Computed values

compound & system & functional & C–H bond length at the defect [Å] \\
\hline
corundum (aluminum(III) oxide) & complex formed by substitutional carbon on the aluminum site and an interstitial hydrogen atom, charge 0, C3 symmetry & RPBE at r2SCAN's lattice & 1.046 \\